DFT results

[r²SCAN+rVV10//rev-vdW-DF2] bond-breaking step MoO2Br2* → MoOBr2* + O* on oxygen-precovered molybdenum (110), 10.7 O nm⁻², lateral cell area: 1.12 nm² (remark: the same calculation in rev-vdW-DF2 missed its lab check on clean surfaces' barriers; the layer rearranges into a higher form than its reference, and a lower one may exist; it may split as it lands; the layer has a lower arrangement that the search missed; the saddle has no imaginary mode on a rigid slab; an earlier saddle may be higher): activation barrier from the adsorbed reactant = 0.72 eV